HSE gives a nanosheet of germanium(II) telluride an ionization potential of 4.41 eV.

GGA-PBEsol gives Ti3NbCo8 (R3m) a cell length a of 4.657 Å, a c lattice constant of 22.82 Å, a density ρ of 8.231 g/cm3, a ⟨d_NN⟩ of 2.447 Å, a shortest Nb–X distance (X in the first shell) of 2.714 Å and a longest Nb–X distance (X = first-shell neighbor) of 2.881 Å.

r²SCAN predicts that Ba2SrTi3O9 (Pmm2) has a calculated band-gap energy of 2.22 eV.

PBEsol+D3 predicts that CdZnTe2 (P3m1) (+1.5% biaxial (0001) strain at constant perpendicular cell length) (remark: without LO-TO splitting) has a top zone-centre optical mode of 186 1/cm.

SevenNet-l3i5 (machine-learned potential) gives ZrN (P63/mmc) (-3% uniaxial strain along [1-100]) a strain energy of 12.03 meV per atom and a σ (uniaxial, tension positive) of -10.43 GPa.

SevenNet-0 (machine-learned potential) predicts that NaBiO2 (R-3m) has a bulk modulus of 61 GPa.

GGA-PBE predicts that YSc2GaN4 (Cm) (pressure: 8 GPa) has a m_h* (harmonic average over directions) of 0.524 mₑ.

GFN1-xTB (tight binding) gives Si4Ge3Sn (Cm) ([010] axis strained uniaxially by +2.4%) a strain energy of 4.054 meV per atom and a σ (uniaxial, tension positive) of 2.224 GPa.

GGA-PBE predicts that Mg3Cd2O5 (Immm) ((001)-plane biaxial strain: +2%) has an electron effective mass m* of 0.25 mₑ.

GGA-PBE gives LaAu2Si2 (I4/mmm) (cell parameters taken from LaMn2Si2) a ⟨d_NN⟩ of 2.533 Å and a mean bond length between the Au site and its 4 nearest neighbours of 2.511 Å.

WC predicts that AuCu3-type YSn3 (Pm-3m) has a lowest optical phonon frequency at Γ (imaginary shown as negative) of 72.98 1/cm.

r²SCAN predicts that a nanosheet of Al2SeS has a calculated minimum vertical band gap of 3.021 eV.

GFN1-xTB (tight binding) gives Ag5Cl4Br (C2/m) a calculated band-gap energy of 1.74 eV.

GGA-PBEsol predicts that Sb2Ti2O7 (Fd-3m) has a density ρ of 5.724 g/cm3, a ⟨d_NN⟩ of 2.025 Å, a cell length a of 10.15 Å and a mean bond length between the Ti site and its 6 nearest neighbours of 1.960 Å.

PET-OMat-S (machine-learned potential) predicts that Pt2Cu3 (R-3m) has a heat of formation of -0.05 eV/atom.

MACE-MPA-0 (machine-learned potential) predicts that W3Pt (Pm-3m) has a cell volume per atom of 15.7 Å^3/atom.